DFT results

crystal	symmetry	system	functional	remark	result
SbO(AsO4)	P2_12_12_1	point defect Sb_i	r2SCAN with HSE06 band edges	further charges may be stable	(+/3+) thermodynamic transition level above the valence band edge 2.43 eV; (+/3+) thermodynamic transition level below the conduction band edge 1.54 eV
Cu2AlBS4	I-4	point defect V_S	HSE06 hybrid DFT	-	(0/2+) thermodynamic transition level above the valence band edge 0.70 eV; (0/2+) thermodynamic transition level below the conduction band edge 2.30 eV; acceptor ionization energy (−/0) 2.29 eV; (−/0) thermodynamic transition level below the conduction band edge 0.72 eV; (2−/−) thermodynamic transition level above the valence band edge 2.76 eV; (2−/−) thermodynamic transition level below the conduction band edge 0.24 eV
CaH2P2O7	C2/c	O vacancy, site 8f at 0.09 0.24 0.6	r2SCAN with HSE06 band edges	further charges may be stable	(0/2+) thermodynamic transition level above the valence band edge 2.95 eV; (0/2+) thermodynamic transition level below the conduction band edge 4.75 eV
Au2(SeO3)2(SeO4)	Cmc2_1	point defect V_Au	HSE06 hybrid DFT	-	(−/+) thermodynamic transition level above the valence band edge 2.20 eV; (−/+) thermodynamic transition level below the conduction band edge 0.47 eV
hafnon (hafnium silicate)	-	(V_Hf–F_O) defect complex	PBE0	F_O–v_Hf(-5) has rearranged away from the named sites; the host may rearrange around F_O–v_Hf(-5); F_O–v_Hf(-5) may not be converged	(5−/3−) thermodynamic transition level above the valence band edge 7.35 eV
Hf2ON2	P1	point defect Si_N, at (0.74, 0.49, 0.95), Wyckoff 1a	HSE06 hybrid DFT	-	(+/3+) thermodynamic transition level above the valence band edge 1.63 eV; (+/3+) thermodynamic transition level below the conduction band edge 1.52 eV
perovskite barium stannate	-	point defect H_i	r2SCAN with HSE06 band edges	-	(0/+) thermodynamic transition level above the valence band edge 2.50 eV; donor ionization energy (0/+) 0.01 eV
alpha-lead(II) oxide	-	point defect C_O	r2SCAN+rVV10 with HSE06 band edges	further charges may be stable	(2−/−) thermodynamic transition level above the valence band edge 1.45 eV; (2−/−) thermodynamic transition level below the conduction band edge 0.44 eV
Ti3SnO7	P2_1/m	point defect V_O, reduced coordinates (0.34, 0.25, 0.45), position 2e	r2SCAN with HSE06 band edges	further charges may be stable; By its imaginary polar vibration the perfect crystal would distort at 0 K, and these numbers are for the undistorted form	(0/2+) thermodynamic transition level above the valence band edge 1.97 eV; (0/2+) thermodynamic transition level below the conduction band edge 0.56 eV
SrLaSbTe	R3m	point defect V_Te	HSE06 hybrid DFT	further charges may be stable	(+/2+) thermodynamic transition level above the valence band edge 0.60 eV; (+/2+) thermodynamic transition level below the conduction band edge 0.31 eV
diamond cubic Si	Fd-3m	Ga on Si's site next to Te on Si's site	r2SCAN meta-GGA	-	(0/+) thermodynamic transition level above the valence band edge 0.74 eV
ordered Ba0.5Sr0.5ZnOSe	P3m1	point defect V_O, Wyckoff position 1c at (2/3, 1/3, 0.45)	HSE06 hybrid DFT	further charges may be stable	(+/2+) thermodynamic transition level above the valence band edge 1.52 eV; (+/2+) thermodynamic transition level below the conduction band edge 1.62 eV; (0/+) thermodynamic transition level above the valence band edge 1.82 eV; donor ionization energy (0/+) 1.31 eV
LaHPo	P-6m2	point defect V_H	r2SCAN with HSE06 band edges	-	(0/+) thermodynamic transition level above the valence band edge 1.61 eV; donor ionization energy (0/+) 0.62 eV
m-zirconium dioxide	-	(H_i–Sr_Zr) defect complex	r2SCAN meta-GGA	the host may rearrange around Sr_Zr–H_i(+2); a lower state of Sr_Zr–H_i(+2) may be missing; the host may rearrange around Sr_Zr–H_i(+1)	(+/2+) thermodynamic transition level above the valence band edge -0.29 eV
antifluorite sodium sulphide	-	point defect Cl_S	r2SCAN with HSE06 band edges	-	(0/+) thermodynamic transition level above the valence band edge 3.42 eV; donor ionization energy (0/+) 0.11 eV
Na2Mg2NiH6	Pnma	point defect V_H, Wyckoff position 8d at (0.22, 0.48, 0.87)	HSE06 hybrid DFT	-	(0/+) thermodynamic transition level above the valence band edge 0.98 eV; donor ionization energy (0/+) 1.62 eV; acceptor ionization energy (−/0) 1.52 eV; (−/0) thermodynamic transition level below the conduction band edge 1.08 eV
ordered MgBr0.5Cl1.5	R-3m	point defect Al_Mg, reduced coordinates (0.5, 0, 0), position 9e	DD-RSH-CAM	further charges may be stable	(−/+) thermodynamic transition level above the valence band edge 6.00 eV; (−/+) thermodynamic transition level below the conduction band edge 2.42 eV
cesium tetrathioarsenate	Pnma	point defect V_S, Wyckoff position 4c at (0.21, 0.25, 0.75)	r2SCAN+rVV10 with HSE06 band edges	further charges may be stable; From another starting structure this defect rearranged the whole cell, so a lower form exists, its energies are upper limits, and its levels may be wrong	(+/2+) thermodynamic transition level above the valence band edge 0.19 eV; (+/2+) thermodynamic transition level below the conduction band edge 3.28 eV; (0/+) thermodynamic transition level above the valence band edge 0.97 eV; donor ionization energy (0/+) 2.50 eV
gamma-tellurium dioxide	-	point defect F_O, at (0.17, 0.25, 0.22), Wyckoff 4a	HSE06 hybrid DFT	-	(−/+) thermodynamic transition level above the valence band edge 2.85 eV; (−/+) thermodynamic transition level below the conduction band edge 1.40 eV
alpha-Al2O3	R-3c	C on Al's site next to Hf on Al's site	r2SCAN meta-GGA	C_Al–Hf_Al(-3) has rearranged away from the named sites; the host may rearrange around C_Al–Hf_Al(-3); C_Al–Hf_Al(-4) can rearrange into a lower defect; C_Al–Hf_Al(-4) has rearranged away from the named sites; the host may rearrange around C_Al–Hf_Al(-4); C_Al–Hf_Al(-4) may not be converged	(4−/3−) thermodynamic transition level above the valence band edge 5.63 eV
ordered Mg0.5Hg0.5S	P3m1	point defect Hg_S, at (0, 0, 0.63), Wyckoff 1a	DD-RSH-CAM	-	(0/2+) thermodynamic transition level above the valence band edge 1.93 eV; (0/2+) thermodynamic transition level below the conduction band edge 0.38 eV
ordered AgInSe0.5S1.5	C2	point defect V_Se	HSE06 hybrid DFT	further charges may be stable	(0/2+) thermodynamic transition level above the valence band edge 0.38 eV; (0/2+) thermodynamic transition level below the conduction band edge 0.97 eV
CuBO2	I-42d	point defect Si_B	r2SCAN with HSE06 band edges	further charges may be stable	(−/+) thermodynamic transition level above the valence band edge 2.75 eV; (−/+) thermodynamic transition level below the conduction band edge 0.16 eV
IGZO	P2/m	(Zn_Ga–N_O) defect complex, ordered alloy	r2SCAN meta-GGA	N_O–Zn_Ga(+3) may not be converged; the host may rearrange around N_O–Zn_Ga(+2)	(2+/3+) thermodynamic transition level above the valence band edge 0.19 eV